We ran r2SCAN on HSE06 geometries on a Co atom occupying a Si lattice site in 4H-SiC [No. 186] (4H polytype, charge -1, spin 2, on the hexagonal site of Si, about Cs symmetry, nucleus: C with 4 Si at 1.88 to 1.89 Å, 4.75 Å from the atom with the most spin, mean of 3 alike) (remark: the ground state is unsure; in a test radical the isotropic part was over 25% off the all-electron value) and found that its isotropic ¹³C hyperfine coupling a is 3.64 MHz and its axial ¹³C hyperfine coupling b (A∥ = a + 2b) is 0.67 MHz.
When substitutional As in C [No. 227] (charge 0, spin 1/2, about C3v symmetry, nucleus: C with 4 C at 1.52 to 1.56 Å, 2.55 Å from the atom with the most spin, mean of 3 alike) is calculated with PBEsol on HSE06 geometries (remark: the cell is far too small for this state), the isotropic ¹³C hyperfine coupling a is 33.2 MHz, the axial ¹³C hyperfine coupling b (A∥ = a + 2b) is -0.11 MHz and the net spin on the atom (in its Voronoi cell) is 0.015 electrons.